First-principles data

Si0.8Ga0.2O1.63N0.18/GaSb insulator-semiconductor interface by r2SCAN (remark: a learned potential made the glass; this method failed its lab check) => insulator density 2.625 g cm⁻³, gate dielectric optical permittivity ε_opt 2.378
cubic Mo3Ga (100)/hexagonal CdS (11-20) stack by r2SCAN+rVV10 with HSE06 band edges (remark: this method failed a lab check: a barrier's change between two metals on one substrate) => n-type SBH 0.77 eV, p-type SBH 1.42 eV
interface between NbIr and H-terminated diamond (111) by r2SCAN with HSE06 band edges (remark: this method failed its lab check) => n-type SBH 4.31 eV, p-type SBH 0.99 eV
rhombohedral SrSn2As2 (0001) covered by cubic LaMg (111) by r2SCAN+rVV10 => work of separation (WoS) 2.41 J/m^2, shortest distance across the interface 2.82 Å, work function difference (film minus the substrate) -1.29 eV
crystalline MoZrC2 on amorphous Al2O3 by r2SCAN with HSE06 band edges (remark: a learned potential made the glass; doubtful) => p-type SBH 4.414 eV
Cu (111) bonded to Mo-terminated SrMoO3 (001) by r2SCAN+rVV10 => interfacial cleavage energy 1.68 J/m^2, work of adhesion W_ad (at most 2γ_metal) 1.68 J/m^2, θ_c 95 degrees, vertical distance across the interface 2.43 Å
Fd-3m YRh2(100) on Fd-3m Bi2Ru2O7(100) by r2SCAN+rVV10 => work of separation (WoS) 4.21 J/m^2, shortest distance across the interface 2.12 Å, work function difference (film minus the substrate) -1.78 eV
tetragonal Zr2Ni (110) covered by orthorhombic Mo2C (010) by r2SCAN+rVV10 => work of separation (WoS) 5.23 J/m^2, shortest distance across the interface 2.23 Å, work function difference (film minus the substrate) 1.00 eV
CuPd(110) on W-ended WC(0001) (tungsten carbide structure) by r2SCAN+rVV10 => interfacial cleavage energy 4.51 J/m^2, work of adhesion W_ad (at most 2γ_metal) 3.90 J/m^2, θ_c 0 degrees, vertical distance across the interface 2.21 Å
cubic InAs (110) covered by orthorhombic LaRh (111) by r2SCAN+rVV10 (remark: this method failed a lab check: work of separation) => work of separation (WoS) 1.70 J/m^2
Sn substituting for Si at the C54-TiSi2(311)/Si(111) interface, 1.3×10¹⁴ per cm² by r2SCAN (remark: an idealized interface; this method failed its lab check) => n-type Schottky barrier Φ_Bn 0.25 eV, hole barrier height 0.53 eV
Fm-3m HfO2(110) on Pbcn Rh2O3(001) by r2SCAN+rVV10 => work of separation (WoS) 2.51 J/m^2, shortest distance across the interface 2.00 Å, interface dipole barrier -1.61 eV
Fm-3m CrN(100) on F-43m LiAlSi(100) by r2SCAN+rVV10 with HSE06 band edges => ΔE_v (film relative to the substrate) -1.13 eV, ΔE_c (film relative to the substrate) 0.03 eV
bilayer with PtSeS on top of ZrNI by r2SCAN+rVV10 with HSE06 band edges (remark: this method failed a lab check: barrier for holes) => ΔE_v (bottom layer relative to the top layer) 1.262 eV
interface between crystalline Ir3Zr and ZrO2, with 4.5 interfacial O atoms per nm² by r2SCAN with HSE06 band edges (remark: a learned potential made the glass; doubtful) => p-type SBH 3.255 eV
carbon replacing silicon at the interface between ZrSi2(010) and Si(001), 1.69×10¹⁴ per cm² by r2SCAN (remark: another sort of site lies lower; the contact is strongly strained; a lone dopant may differ; an idealized interface; this method failed its lab check) => substitutional impurity energy in the bulk of the silicon, referenced to the principal interfacial site 0.25 eV, ΔE (substituting for Si in Si atomic layer 7, with respect to the main interfacial site) 0.26 eV, substitutional impurity energy in the third atomic plane of silicon, referenced to the principal interface site 0.28 eV, energy change on moving the impurity from the main interface site to a substitutional site in the second atomic layer of Si 0.50 eV, energy change on moving the impurity from the main interface site to a substitutional site in the first silicon atomic layer 0.00 eV, energy of an interstitial at the interface relative to the main interface site -0.19 eV
tetragonal ZrO2 (100) covered by C-type Lu2O3 (110) by r2SCAN+rVV10 => work of separation (WoS) 3.24 J/m^2, shortest distance across the interface 2.08 Å, interface dipole barrier -0.74 eV
cubic SiGe (110) covered by chalcopyrite AgInTe2 (001) by r2SCAN+rVV10 => work of separation (WoS) 1.31 J/m^2, shortest distance across the interface 2.42 Å, interface dipole barrier 0.45 eV
interface between V3Pd and diamond (111) by r2SCAN => interface energy E_int 3.17 J/m^2
Fdd2 Ag2O3(010) on R-3m NiBr2(0001) by r2SCAN+rVV10 with HSE06 band edges => ΔE_v (film relative to the substrate) 0.24 eV, ΔE_c (film relative to the substrate) -1.34 eV
hexagonal Sr (0001) covered by cubic LaB6 (111) by r2SCAN+rVV10 => work of separation (WoS) 1.40 J/m^2, shortest distance across the interface 2.74 Å, work function difference (film minus the substrate) 1.25 eV
interface between WIr and InGaAs2 (001) by r2SCAN with HSE06 band edges (remark: this method failed its lab check) => n-type SBH 0.15 eV, p-type SBH 0.37 eV
cubic SrN2O6 (110) on top of trigonal Si3N4 (10-10) by r2SCAN+rVV10 with HSE06 band edges => ΔE_v (film relative to the substrate) -2.08 eV, ΔE_c (film relative to the substrate) -2.44 eV
arsenic replacing silicon at the interface between TiSi(111) and Si(001), 1.12×10¹⁴ per cm² by r2SCAN (remark: an idealized interface; this method failed its lab check) => substitutional impurity energy in the bulk of the silicon, referenced to the principal interfacial site 0.90 eV, ΔE (substituting for Si in Si atomic layer 7, with respect to the main interfacial site) 0.81 eV, substitutional impurity energy in the third atomic plane of silicon, referenced to the principal interface site 0.37 eV, energy change on moving the impurity from the main interface site to a substitutional site in the second atomic layer of Si 0.19 eV, energy change on moving the impurity from the main interface site to a substitutional site in the first silicon atomic layer 0.25 eV, energy difference ΔE for Si-site substitution in the first TiSi atomic layer, measured from the main interface site 0.22 eV
tetragonal Li2CN2 (101) on top of InSe (0001) [P-6m2] by r2SCAN+rVV10 with HSE06 band edges => ΔE_v (film relative to the substrate) 0.38 eV, ΔE_c (film relative to the substrate) 4.19 eV
interface between W3Ta and Al2O3 by r2SCAN with HSE06 band edges (remark: a learned potential made the glass; doubtful) => p-type SBH 4.341 eV
B2 YAg (110) covered by orthorhombic Pd3B (010) by r2SCAN+rVV10 => work of separation (WoS) 3.08 J/m^2, shortest distance across the interface 2.59 Å, work function difference (film minus the substrate) 0.96 eV
cubic CsBr (100) covered by hexagonal AlN (10-10) by r2SCAN+rVV10 => work of separation (WoS) 0.55 J/m^2, shortest distance across the interface 2.42 Å, interface dipole barrier 1.67 eV
Mg (0001) bonded to V-terminated V2AlC (0001) by r2SCAN+rVV10 => interfacial cleavage energy 2.72 J/m^2, work of adhesion W_ad (at most 2γ_metal) 1.33 J/m^2, θ_c 0 degrees, vertical distance across the interface 2.46 Å
interface between crystalline W3Al and ZrO2, with 4.5 interfacial O atoms per nm² by r2SCAN (remark: a learned potential made the glass) => metal work function after separation from the dielectric 5.004 eV, unrelaxed W_sep 2.319 J/m^2
InP0.4375Sb0.5625/In0.1875Ga0.8125As0.375Sb0.625 on GaSb(001) by HSE06 + SOC => ΔE_c (second layer relative to the first layer) -0.018 eV, ΔE_v (first layer relative to the second layer) -0.085 eV, calculated bandgap of the first layer 0.376 eV, calculated bandgap of the second layer 0.272 eV
Rh (111) bonded to ZnO (10−10) by r2SCAN+rVV10 (remark: this method failed a lab check: a work of adhesion's change between two substrates) => interfacial cleavage energy 1.86 J/m^2, work of adhesion W_ad (at most 2γ_metal) 1.86 J/m^2, θ_c 108 degrees